formula & symmetry & functional & calculated band gap [eV] \\
\hline
MnInMoO4 & Imma & r2SCAN+U & 0.4 \\
Ni9Cu3Ge10Si2 & P3 & r2SCAN+rVV10 & 0.0 \\